Compound  Space group  Case  Theory  Remark  Result
NiRuScSi2  I-4m2  Si_Ni^{0} center, 25-atom cell  r2SCAN  -  density of states within about 0.4 eV of the Fermi energy 0.469 states/eV per atom
CHf5N4  I4/mmm  V_Hf^{0} center (next to 4 C and 2 N), 50-atom cell  HISS  -  density of states within about 0.4 eV of the Fermi energy 0.193 states/eV per atom
AlMo3V3  P-1  -  HSE12  -  density of states within about 0.4 eV of the Fermi energy 0.500 states/eV per atom
L12 NbRu3  -  Ag_Nb center, 1 in 8  HSE06  -  density of states within about 0.4 eV of the Fermi energy 0.828 states/eV per atom
AsCaFRh  P4/nmm  V_F^{0} center, 32-atom cell  SG4  -  density of states within about 0.4 eV of the Fermi energy 0.474 states/eV per atom
CN2NbTa2  P3m1  O_N center (next to 6 Ta), 1 in 8  HSE06  -  density of states within about 0.4 eV of the Fermi energy 0.281 states/eV per atom
Ni2CuAl5  R3m  neutral Ni vacancy (12-fold site), 32-atom cell  HISS  -  density of states within about 0.4 eV of the Fermi energy 0.273 states/eV per atom
Co2Mo4Nb5Ti  I4mm  -  HSE06  -  density of states within about 0.4 eV of the Fermi energy 0.596 states/eV per atom
MnTe6Ti2  P-3m1  -  r2SCAN  -  density of states within about 0.4 eV of the Fermi energy 0.452 states/eV per atom; electron spin polarization in an energy window around E_F 29.52 %; max. atomic spin moment m_s 3.604 Bohr magnetons
B6Nb7S  P-1  far pair  HSE06  -  density of states within about 0.4 eV of the Fermi energy 0.313 states/eV per atom
In5RuY  P4/mmm  -  r2SCAN  -  density of states within about 0.4 eV of the Fermi energy 0.395 states/eV per atom
AuSnSrZn2  I4mm  -  PBEsol  -  density of states within about 0.4 eV of the Fermi energy 0.366 states/eV per atom
CoNi6Ti  P4/mmm  -  PBEsol  -  density of states within about 0.4 eV of the Fermi energy 1.122 states/eV per atom; electron spin polarization in an energy window around E_F -55.98 %; max. atomic spin moment m_s 1.881 Bohr magnetons
CN3Nb4Ta4  P3m1  C_i^{0} center, 48-atom cell  r2SCAN  -  density of states within about 0.4 eV of the Fermi energy 0.418 states/eV per atom
AgSc4Zn5  P4/mmm  -  vdW-DF3-opt2  -  density of states within about 0.4 eV of the Fermi energy 0.699 states/eV per atom
Co4CuTi  F-43m  -  OFR2  doubtful  density of states within about 0.4 eV of the Fermi energy 1.068 states/eV per atom; electron spin polarization in an energy window around E_F -57.81 %; max. atomic spin moment m_s 1.420 Bohr magnetons